Simulation summary

Within r2SCAN shifted to the HSE06 gap, CuF6SrZn (C2) is found to have a refractive index at 589 nm (at 51° from c) of 1.43, a refractive index at 589 nm (at 5° from b) of 1.47 and a refractive index at 589 nm (at 27° from a) of 1.47.
C6H9NO6 (Cc) was studied in r2SCAN+rVV10 shifted to the HSE06 gap, where its refractive index at 589 nm (nearly perpendicular to the bc plane) equals 1.59, its refractive index at 589 nm (at 7° from c) equals 1.60 and its refractive index at 589 nm (along b) equals 1.66.
Within r2SCAN shifted to the HSE06 gap + spin-orbit coupling, ILaNi (P-3m1) is found to have a refractive index at 589 nm (across c) of 1.92 and a refractive index at 589 nm (along c) of 3.37.
C5H13Cl3N2Zn (P21) was studied in r2SCAN+rVV10 shifted to the HSE06 gap, where its refractive index at 589 nm (along b) equals 1.62, its refractive index at 589 nm (at 36° from c) equals 1.65 and its refractive index at 589 nm (at 51° from a) equals 1.66.
AgCsO8Tc2 (C2/m) was studied in r2SCAN shifted to the HSE06 gap, where its refractive index at 589 nm (nearly perpendicular to the ab plane) equals 2.01, its refractive index at 589 nm (at 9° from a) equals 2.12 and its refractive index at 589 nm (along b) equals 2.17.
Within r2SCAN shifted to the HSE06 gap, IrLi3O6Sr2 (P-1) is found to have a refractive index at 589 nm (at 14° from a) of 0.61, a refractive index at 589 nm (at 51° from c) of 1.44 and a refractive index at 589 nm (at 30° from b) of 2.29.
C8H9N3O (P-1) was studied in r2SCAN+rVV10 shifted to the HSE06 gap, where its refractive index at 589 nm (nearly perpendicular to the bc plane) equals 1.55, its refractive index at 589 nm (at 25° from b) equals 1.83 and its refractive index at 589 nm (at 13° from c) equals 2.36.
Within r2SCAN+rVV10 shifted to the HSE06 gap, GeKScTe3 (P21/m) is found to have a refractive index at 589 nm (along b) of 3.64, a refractive index at 589 nm (at 32° from c) of 3.20 and a refractive index at 589 nm (at 52° from a) of 3.75.